First-principles data

At the r²SCAN level, a neutral vacant oxygen site (next to 2 Cu and 1 Ru) in RuCuO₄ (space group Pnc2) (24-site supercell) shows an average outward breathing displacement of the defect's nearest neighbours of 0.085 Å and a greatest distance moved by any host atom of 0.160 Å.